DFT (LDA) gives parallel bilayer GaSe with AbbA BccB stacking (biaxial strain ε = -2%, site order: bottom to top, uppercase = anion) (remark: not checked against measurements) an interlayer distance between facing atomic planes of 3.144 Å, an electrostatic potential difference (vacuum above minus vacuum below) of -29.0 mV, a rigid-layer shear (C) mode frequency of 13.2 1/cm, an interlayer breathing mode frequency in the rigid-layer approximation of 24.2 1/cm and a change in average atomic-site electrostatic potential from the bottom layer to the top layer of -30.0 mV.
one-shot HSE06 on r2SCAN+rVV10 orbitals and geometries predicts that a free-standing (-101) slab of monoclinic (P21/c) ZrO2 with 8 cation layers (NH3 adsorbed on both faces, 3 per 35 Å² on each) (remark: not checked against measurements; sensitive to the arrangement of H; the k-mesh can miss a band edge) has an E_vac − E_VBM averaged over both surfaces of 5.08 eV.
r2SCAN on HSE06 geometries predicts that N on O's site next to N on O's site in theta-Al2O3 (C2/m) (charge -1, spin 1/2, on the O site with 3 Al at a mean 1.79 Å and the O site with 3 Al at a mean 1.79 Å, about C2h symmetry, nucleus: O with 3 Al at 1.75 to 1.87 Å, 3.04 Å from the atom with the most spin, mean of 2 alike) (remark: this charge is never the stable one) has a ¹⁷O C_Q of 3.84 MHz and a Voronoi spin population of the atom of 0.011 electrons.
hybrid DFT (HSE06) gives the H–La complex (H_i–La_Hf) in ordered Hf0.5Zr0.5O2 (Pc) (polar orthorhombic phase, Hf and Zr in alternate (001) planes, charge -1, spin 1/2, about C1 symmetry, nucleus: La with 8 O at 2.23 to 2.96 Å and 1 H at 2.46 Å, part of the defect, 3.43 Å from the atom with the most spin) (remark: hardly checked against measurements for such a metal; this charge is never the stable one; the isotropic part lacks core polarization) a smallest-magnitude principal value of the ¹³⁹La hyperfine tensor of 1.18 MHz, a lanthanum-139 principal hyperfine constant A_2 (second largest in magnitude) of -12.5 MHz and a largest-magnitude principal value of the ¹³⁹La hyperfine tensor of -13.2 MHz.
DFT (r2SCAN) predicts that oxygen interstitial (O_i) in amorphous In-Ga oxide with In:Ga = 1:5 (remark: a learned potential made the glass; not checked against measurements; a lower hop is often missed) has a standard deviation over sites of the lowest single-hop barrier (charge -2, the spare oxide ion moves on) of 0.25 eV.
rev-vdW-DF2 predicts that the band of the Si-O stretch of OH bonded to Si (mixed with the motion of the slab's own bonds; bend of OH bonded to Si; 5 modes per cell) at the reacting site before the step O-Ru(C5H5)* + HCOOH → O-Ru(O2CH)* + CpH (earlier: RuCp2 binds at O-H and loses Cp as CpH) on SiO2(101) (α-cristobalite, 4.9 single silanols/nm²) (cell area 1.6 nm²) (remark: not checked against measurements) has an IR intensity per cell with the field normal to the surface of 240 km/mol.
HSE06-D3(BJ)//r2SCAN+rVV10 gives the reaction In(OH)* + 2 F* → In vacancy + InF2(OH)(g) at a top In atom (originally bonded to 3 O and 3 F) on fluorinated In2O3(111) surface of the bixbyite phase at a F coverage of 3.4 nm⁻² (1.78 nm² surface cell) (remark: not checked against measurements) a desorption energy of the etching product of 6.29 eV.
PBE0-D3(BJ)/SMD//B3LYP-D4 with no outer waters predicts that the aqueous conversion of [Al(C8H4O4)(H2O)4]⁺ (octahedral, singlet, ligand bound by 2 carboxyl O) to [Al(C8H5O4)(OH)(H2O)4]⁺ (octahedral, singlet, ligand bound by 1 carboxyl O, protonated at carboxyl O) (balanced by liquid water; ligand, in any protonation state: phthalate) (remark: not checked against measurements) has a standard Gibbs energy change (ΔG°, 25 °C) of 12.8 kJ/mol.
optB88-vdW//rev-vdW-DF2 gives the reaction Ir(EtCp)(chd)* → Ir(EtCp)* + chd* on Ir(211) precovered with 5.5 H per nm² (1.82 nm² cell, chd: 1,3-cyclohexadiene) (remark: the same calculation in rev-vdW-DF2 missed its lab check on clean surfaces' barriers; an adsorbate's ring lies on the surface, and has nearly left its metal; DFT didn't follow the whole path; the saddle is mainly another motion than the bond's breaking) an activation energy (E_a) relative to the adsorbed reactant state of 1.48 eV.
optB88-vdW on rev-vdW-DF2 geometries gives an ordered monolayer of the thiol C6H5F9S (R-SH → RS* + ½ H2, R = 1H,1H,2H,2H-perfluorohexyl) on bare Ta(110) (2.61 molecules per nm², 1 per cell) (remark: this kind of calculation missed its lab check; such changes were mostly too negative; noisy by about 0.05 eV) a work function shift relative to the uncoated surface of -0.93 eV.
r2SCAN on HSE06 geometries predicts that the O–Al complex (O_N–Al_B) in h-BN (P63/mmc) (at the measured lattice, charge 0, spin 1/2, about Cs symmetry, nucleus: B with 3 N at 1.44 to 1.45 Å, 2.56 Å from the atom with the most spin, mean of 2 alike) has a boron-11 quadrupole coupling constant (QCC) of 3.67 MHz and a Voronoi spin population of the atom of 0.021 electrons.
DFT (r2SCAN) predicts that F diffusion along the Σ5 (001) twist grain boundary in bcc Mo (remark: this method missed its lab check) has a F_i migration barrier, [310] direction of 0.70 eV and a F_i migration barrier, [-130] direction of 0.70 eV.
PBEsol ΔSCF on r2SCAN+rVV10 geometries gives a surface Hf atom (bonded to 4 O and 2 F, and to Cl of the adsorbate; 1.0 Å below the adsorbate-free surface's top heavy atom) beside intact adsorbed SiMe3Cl on surface-fluorinated monoclinic HfO2(001) bearing 7.6 bridging fluorine atoms per square nanometer (adsorbed at a surface density of 0.95 × 10¹⁴ per cm²) (remark: its lab check passed, but had no case like this; one of several forms of this termination; the surface is metastable, as it has a lower form; its calibration, in a metal, may not carry over; at best metastable, as a reacted form is lower; less sure for a transition metal in a compound) a binding energy E_b of the hafnium 4f7/2 level with respect to the vacuum level of the surface without adsorbates (calibrated to one measured line) of 22.25 eV.
rev-vdW-DF2 with HSE06 band edges gives a H interstitial defect in triclinic ordered GeSe0.75S0.25 (P-1) (ordered compound, μ_i set to the pure elements) (remark: a lower state may be missing; not checked against measurements) a midgap formation energy of 0.85 eV and a q minimizing the formation energy E_f(q) at E_F = E_g/2 above the VBM of 1 e.
hybrid DFT (HSE06) gives a Co-on-Si substitution in zinc-blende Si0.5Ge0.5 (F-43m) (an ordered alloy, charge -1, spin 1, about Cs symmetry, nucleus: Ge with 1 Co at 2.36 Å and 3 Si at 2.39 to 2.40 Å, 2.36 Å from the atom with the most spin) (remark: the isotropic part lacks core polarization) a smallest-magnitude principal value of the ⁷³Ge hyperfine tensor of -11.3 MHz, a principal HFCC A(⁷³Ge), intermediate in magnitude of -11.7 MHz and a largest-magnitude principal value of the ⁷³Ge hyperfine tensor of -13.1 MHz.
hybrid DFT (HSE06) gives a Cr-on-Ga substitution in rhombohedral zinc indium gallium oxide (ZnInGaO4) (R3m) (remark: less sure for a partly filled d or f shell; a charge may not be stable; the host's gap may be too narrow; this method missed its lab check) a trap level E_t − E_v (+2/+1) of 0.19 eV.
DFT (PBEsol) gives Cu substituting for Si at the (211) twin boundary in C11b WSi2 (one solute atom per 0.85 nm²) (remark: not checked against measurements) a min E_seg vs. substitutional solute in bulk WSi2 (E_seg < 0: segregation favored) of -0.30 eV.
DFT (r2SCAN) predicts that MgZnO2 in space group Pmc2₁ with 3.12% Zr substitution on the Mg sublattice, 6.6×10²⁰ cm⁻³ (ordered alloy, periodically repeated neutral dopants, lattice constants fixed at the undoped r2SCAN values, no SOC) (remark: the same calculation in HSE06 missed its lab check) has a theoretical Δ(E_C − E_V) on doping for the host-like band edges of -0.067 eV.
r2SCAN with half a core hole gives an O atom (neighbours In at 2.12 Å (which has 5 O), In at 2.15 Å (5 O), In at 2.21 Å (5 O), In at 2.58 Å (7 O)) in indium gallium oxide (amorphous, 3 In per 1 Ga) (defect-free, melt-quenched sample 5, broadened by 1 eV, energy scale aligned to the experimental peak of ZnO) (remark: not checked against measurements; a learned potential made the glass) a peak absorption cross section at the oxygen K edge (1st peak out of 3) of 1.10 Mb, an O K-edge XAS peak cross-section (peak 2 of 3) of 1.02 Mb and a photoabsorption cross-section σ at the 3rd of 3 O K-edge peaks of 0.51 Mb.
TASK predicts that interstitially incorporated C close to where the SiO2 film meets the 4H-SiC(11-20) substrate (6.3 Å into 4H-SiC from interface 2, bonded to 1 C + 2 Si at charge +2 and to 1 C + 3 Si at charge -2) (remark: one site in one model; shallow levels aren't counted) has a stable charge state at the VBM of 4H-SiC of 2 e and a stable charge state at the CBM of 4H-SiC of -2 e.
DFT (r2SCAN) predicts that platinum interstitial in amorphous Ta40W35Si25 (inserted into the largest voids, then relaxed, average over sites) (remark: a learned potential made the glass) has a Q_B(Pt) at the TS of the lowest-E_a hop of -1.71 e, a Pt Bader volume in the transition state for the lowest-barrier migration hop of 20.7 Å3, an atomic magnetic moment of Pt at the saddle of the minimum-barrier hop of 0 Bohr magnetons and a distance from Pt to its nearest atom at the easiest hop's saddle of 2.37 Å.
optB86b-vdW predicts that SnSSe on ZrS2 with the S plane at the interface (S-Sn-Se upward), AbC BcA stacking (site order bottom to top, uppercase = anion, coherently strained layers) (remark: not checked against measurements) has an E_VBM − E_vac (top side) of -5.967 eV and a CBM vs. vacuum (top surface) of -5.289 eV.
DFT (r2SCAN) predicts that polar orthorhombic HfO2 (space group 29) with cation-site Tm at 6.25% and compensating O vacancies on 1.56% of the O sublattice (0 GPa, one Hf30Tm2O63 quasirandom supercell, lowest of the unconstrained ferroelectric switching paths found, 32 formula units) (remark: not checked against measurements) has an energy barrier for polarization reversal of 56.8 meV per formula unit.
hybrid DFT (HSE06) gives an O atom (bonded to 3 Al at 1.80 to 1.81 Å; 2.7 Å from the defect's centre; 0.5 Å into the amorphous Al2O3 from the interface) at interstitial H (charge -1; 1.4 Å into the amorphous SiO2 from the interface) in a stack of amorphous Al2O3 on amorphous SiO2 (remark: one small model of the interface) a ground-state intrinsic atomic orbital (IAO) charge on the oxygen atom of -0.91 e.